DFT results

We ran PET-OMat-S (machine-learned potential) on MgCdZn2O4 in Amm2 (+1.5% shear strain between [001] and [010]) and found that its total energy per atom referenced to zero strain is 0.224 meV atom⁻¹ and its shear stress τ is 0.307 GPa.
When trigonal ordered Si₀.₅Sn₀.₅ in No. 156 ((0001) in-plane biaxial strain of -0.5%) is calculated with DFT (PBEsol), the total energy per atom referenced to zero strain is 0.736 meV atom⁻¹ and the mean in-plane stress σ_∥ (positive = tensile) is -0.745 GPa.
We ran EAM (force field) on tetragonal Co₄AgCu₃ in No. 139 (uniaxial strain ∥ [001]: +0.8%) and found that its total energy per atom referenced to zero strain is 0.151 meV atom⁻¹ and its tension-positive uniaxial stress is 0.500 GPa.
We ran DFT (PBE) on La3YO6 in P3m1 (-2% uniaxial strain along [1-100]) and found that its total energy per atom referenced to zero strain is 1.059 meV atom⁻¹ and its tension-positive uniaxial stress is -1.166 GPa.
When trigonal AgInAu₂Sn in No. 156 (+2.4% biaxial strain parallel to (101̄0), zero out-of-plane strain) is calculated with PET-OMat-S (machine-learned potential), the total energy per atom referenced to zero strain is 8.836 meV atom⁻¹ and the mean in-plane stress σ_∥ (positive = tensile) is 2.460 GPa.
We ran CHGNet 0.3.0 (machine-learned potential) on wurtzite zinc(II) oxide in No. 186 (uniaxial strain ∥ [0001]: +1.2%) and found that its total energy per atom referenced to zero strain is 0.658 meV atom⁻¹ and its tension-positive uniaxial stress is 1.412 GPa.
When TiVO4 in I-4m2 (-2.4% biaxial strain in the (110) plane) is calculated with PET-OMat-S (machine-learned potential), the total energy per atom referenced to zero strain is 8.622 meV atom⁻¹ and the mean in-plane stress σ_∥ (positive = tensile) is -5.067 GPa.
We ran GFN1-xTB (tight binding) on monoclinic ordered Si₀.₃₇₅Ge₀.₆₂₅ in No. 6 ((010) in-plane biaxial strain of +2%) and found that its total energy per atom referenced to zero strain is 7.985 meV atom⁻¹ and its mean in-plane stress σ_∥ (positive = tensile) is 2.678 GPa.
When orthorhombic KBiHf₂O₆ in No. 38 ((001) in-plane biaxial strain of +1.6%) is calculated with PET-OMAD-S (machine-learned potential), the total energy per atom referenced to zero strain is 6.333 meV atom⁻¹ and the mean in-plane stress σ_∥ (positive = tensile) is 4.480 GPa.
When WMoN2 in P3m1 (-1% biaxial strain in the (0001) plane) is calculated with SevenNet-0 (machine-learned potential), the total energy per atom referenced to zero strain is 4.403 meV atom⁻¹ and the mean in-plane stress σ_∥ (positive = tensile) is -7.037 GPa.
When rhombohedral ordered Ge₀.₇₅Si₀.₂₅ in No. 166 (under +1.5% shear between [112̄0] and [11̄00]) is calculated with GFN1-xTB (tight binding), the total energy per atom referenced to zero strain is 0.644 meV atom⁻¹ and the shear stress τ is 0.587 GPa.
We ran r2SCAN+D3(BJ)-ATM on monoclinic ordered Zr₀.₂₅Ti₀.₇₅O₂ in No. 8 ((100) in-plane biaxial strain of +0.8%) and found that its total energy per atom referenced to zero strain is 1.317 meV atom⁻¹ and its mean in-plane stress σ_∥ (positive = tensile) is 2.084 GPa.
We ran Stillinger-Weber (force field) on a 2D form of MoSeTe (isotropic in-plane strain of +2.4%) and found that its total energy per atom referenced to zero strain is 13.62 meV atom⁻¹ and its mean in-plane stress (σ_xx + σ_yy)/2 (negative in compression) is 2.525 N/m.
When 1T-tin(IV) selenide in No. 164 ((0001) in-plane biaxial strain of +2.4%) is calculated with PET-OMAD-S+D3(BJ) (machine-learned potential) (remark: doubtful: it relaxed to a cell whose proportions differ from the given one's by over 8%), the total energy per atom referenced to zero strain is 6.532 meV atom⁻¹ and the mean in-plane stress σ_∥ (positive = tensile) is 1.766 GPa.
We ran DFT (PBEsol) on Cu2ZnHfSe4 in I-4 (-2% uniaxial strain along [001]) and found that its total energy per atom referenced to zero strain is 1.001 meV atom⁻¹ and its tension-positive uniaxial stress is -0.685 GPa.
When 3C-silicon carbide in No. 216 ((001) in-plane biaxial strain of +2%) is calculated with DFT (PBEsol), the total energy per atom referenced to zero strain is 10.41 meV atom⁻¹ and the mean in-plane stress σ_∥ (positive = tensile) is 8.052 GPa.